Simulation summary

Ag5Sn in R32 was studied in HSE06, where its volume per atom equals 18.6 A^3/atom.
CuGe2IrMg4 in P-6m2 was studied in r2SCAN, where its volume per atom equals 17.3 A^3/atom.